Computed values

When scandium nickel zinc silicide (Sc2NiZnSi2) in Pmm2 is calculated with PET-OMat-S (machine-learned potential) (remark: without LO-TO splitting), the top optical phonon is 374 cm-1.

We ran DFT-r2SCAN on MnPbO3 in R-3 and found that its energy of formation is -1.78 eV/atom.

When lithium telluride (Li3Te2) in P-3m1 is calculated with r2SCAN+D4, the energy of formation is -0.89 eV/atom.

We ran DFT-PBEsol on barium silver chloride (BaAg2Cl8) in I422 (remark: without LO-TO splitting) and found that its top optical phonon is 343 cm-1.

We ran SevenNet-0 (machine-learned potential) on LaBiRuAlO6 in R3 (under 12 GPa pressure) and found that its lowest optical phonon at the zone centre (negative if imaginary) is 112.4 cm⁻¹.

We ran PET-MAD-S 1.6 (machine-learned potential) on AuAl in P4/nmm and found that its volume is 16.9 Å³/atom.

When silver copper bismuth antimonide (Ag4Cu4BiSb3) in P-43m is calculated with HISS, the density of states within about 0.4 eV of the Fermi level is 0.318 states/eV per atom, the highest zone-centre vibration of the computed cell is 182.3 cm⁻¹ and the energy of mixing from AgCuSb and AgCuBi in the F-43m structure is 0.453 meV/atom.

We ran MS-PBEl on ZnAl2O4 spinel in Fd-3m (-1% biaxial strain in the (110) plane) and found that its energy relative to the unstrained cell is 2.768 meV/atom and its mean in-plane stress, positive in tension is -4.184 GPa.

We ran evGW@r2SCAN on potassium barium bismuth oxide (KBa2BiO5) in Immm and found that its calculated band gap is 3.74 eV.

We ran PET-OMAD-S (machine-learned potential) on Li3Sr3P2Sb in P-62m and found that its bulk modulus is 40 GPa.

When yttrium rhodium lead silicide (Y4Rh4PbSi3) in I4mm is calculated with DFT-HSE06, the density of states within about 0.4 eV of the Fermi level is 0.427 states/eV per atom.

We ran DFT-PBEsol on intermetallic Mn2Fe2Ni in I4mm (remark: doubtful) and found that its transverse speed of sound in a polycrystal is 3.525 km/s and its elastic Debye temperature is 531.8 K.

We ran DFT-HSE06 on Y2Se3 in R-3c and found that its bulk modulus is 63 GPa.

When iron palladium oxide (Fe3PdO) in Pm-3m is calculated with MS-PBEl, the calculated band gap is 0.00 eV.

When intermetallic Nb3MoCo2 in Fmm2 is calculated with PET-OMat-S (machine-learned potential), the shear modulus (Hill average) is 64.99 GPa, the Young's modulus (Hill average) is 176.3 GPa, the Poisson's ratio (Hill average) is 0.357, the longitudinal speed of sound in a polycrystal is 5.713 km/s, the transverse speed of sound in a polycrystal is 2.697 km/s and the elastic Debye temperature is 364.3 K.

When magnesium zinc arsenide (MgZn2As2) in P-3m1 is calculated with DFT-r2SCAN, the volume is 19.0 Å³/atom.